Calculated properties

Compound & Space group & Case & Method & Remark & Formation enthalpy [eV] \\
\hline
Ba$_2$TiSe$_4$ (barium titanium selenide) & P2$_1$/m, No. 11 & neutral O interstitial, 28-atom cell, chemical potentials of the pure elements & r2SCAN+D3(BJ)-ATM & doubtful: it includes the strain energy of another functional's geometry & -1.31 \\
CeNi$_9$Si$_2$ (cerium nickel silicide) & I4$_1$/amd, No. 141 & neutral Ni vacancy (12-fold site), 24-atom cell, chemical potentials of the pure elements & SevenNet-0 (machine-learned potential) & - & 1.17 \\
Y$_2$TaPd$_9$ intermetallic & P4/mmm, No. 123 & neutral Y vacancy, 24-atom cell, chemical potentials of the pure elements & DFT-r2SCAN & - & 5.19 \\
Y$_2$Ir$_4$GaGe$_3$ (yttrium iridium gallium germanide) & P$\bar{4}$m2, No. 115 & neutral Ga-on-Y antisite, 30-atom cell, chemical potentials of the pure elements & SevenNet-l3i5 (machine-learned potential) & - & 3.08 \\
TiNb$_2$Ru$_6$Al$_3$ intermetallic & I4/mmm, No. 139 & neutral Ru vacancy (next to 4 Al and 4 Nb), 24-atom cell, chemical potentials of the pure elements & DFT-r2SCAN & - & 2.42 \\
SmBi$_2$O$_4$Br & P4/mmm, No. 123 & neutral H interstitial, 32-atom cell, chemical potentials of the pure elements & MACE-MPA-0 (machine-learned potential) & - & 0.03 \\
TiCu$_2$Sb (titanium copper antimonide) & P4/mmm, No. 123 & neutral Ti-on-Sb antisite, 32-atom cell, chemical potentials of the pure elements & r2SCAN+D3(BJ)-ATM & - & 1.25 \\
Rb$_2$FeI$_4$ (rubidium iron iodide) & P2$_1$, No. 4 & neutral I vacancy (site 3 of 4), 28-atom cell, chemical potentials of the pure elements & MACE-MPA-0 (machine-learned potential) & - & 2.06 \\
Tl$_2$MnSnTe$_4$ (thallium manganese tin telluride) & I$\bar{4}$2m, No. 121 & neutral Sn vacancy, 32-atom cell, chemical potentials of the pure elements & N12 & not the ground state; doubtful: it includes the strain energy of another functional's geometry & 2.21 \\
PbGe3 & P-4m2 & neutral Ge vacancy (next to 2 Ge and 2 Pb), 32-atom cell, Ge-rich & SevenNet-l3i5 (machine-learned potential) & - & 0.52 \\
vesignieite (BaH$_2$Cu$_3$V$_2$O$_{10}$) & C2/m, No. 12 & neutral vanadium-on-Cu antisite (2-fold site), 36-atom cell, chemical potentials of the pure elements & DFT-PBEsol & not the ground state & -4.41 \\
Ta$_2$W$_2$MoS$_{10}$ (tantalum tungsten molybdenum sulfide) & - & neutral Ta-on-W antisite (site 1 of 2) in a sheet, 30-atom cell, chemical potentials of the pure elements & rev-vdW-DF2 & doubtful: it includes the strain energy of another functional's geometry & -0.72 \\
Sc6Sn2O & Fm-3m & neutral Sc vacancy, 36-atom cell, from the pure elements & DFT (LDA) & doubtful: it includes the strain energy of another functional's geometry & 1.33 \\
RbKAuP (rubidium potassium gold phosphide) & Ama2, No. 40 & neutral Rb-on-Au antisite, 32-atom cell, chemical potentials of the pure elements & PET-OMat-S (machine-learned potential) & - & 2.35 \\
MgYPt$_2$ intermetallic & Fm$\bar{3}$m, No. 225 & neutral Y vacancy, 32-atom cell, chemical potentials of the pure elements & DFT-r2SCAN & - & 3.60 \\
ordered Sc$_{1.5}$Al$_{0.5}$N & P6$_3$/mmc, No. 194 & neutral N vacancy, 48-atom cell, chemical potentials of the pure elements & r2SCAN+D3(BJ)-ATM & - & 5.08 \\
ordered Ta$_{0.375}$Nb$_{0.625}$ & P4/mmm, No. 123 & neutral Ta vacancy (site 2 of 2), 32-atom cell, Nb-rich growth conditions & r2SCAN+SOC & doubtful: it includes the strain energy of another functional's geometry & 3.01 \\
Mg2Pt9Ga & P4/mmm & neutral Ga-on-Mg antisite, 24-atom cell, from the pure elements & MACE-MPA-0 (machine-learned potential) & - & 0.55 \\
In$_2$Ga$_3$AlN$_6$ (indium gallium aluminum nitride) & R3, No. 146 & neutral Ga-on-In antisite (site 1 of 2), 24-atom cell, chemical potentials of the pure elements & DFT-HSE06 & - & -1.46 \\
La$_2$NbIr$_4$Ge$_3$ (lanthanum niobium iridium germanide) & P$\bar{4}$m2, No. 115 & neutral La vacancy, 30-atom cell, chemical potentials of the pure elements & BLYP & doubtful: it includes the strain energy of another functional's geometry & 3.25 \\
NiRh$_2$Al$_3$ intermetallic & P$\bar{3}$m1, No. 164 & neutral Rh vacancy, 36-atom cell, chemical potentials of the pure elements & SevenNet-0 (machine-learned potential) & - & 1.94 \\
CaY2AlO & P4/mmm & neutral Ca vacancy, 30-atom cell, from the pure elements & DFT-r2SCAN & - & 0.69 \\
HfZrSSe$_3$ & P3m1, No. 156 & neutral S vacancy (next to 3 Zr), 48-atom cell, chemical potentials of the pure elements & r2SCAN+D3(BJ) & - & 4.33 \\
Y4AuAsSe2 & P2/m & neutral As-on-Se antisite (site 1 of 2), 32-atom cell, from the pure elements & PET-OMat-S (machine-learned potential) & - & 0.68 \\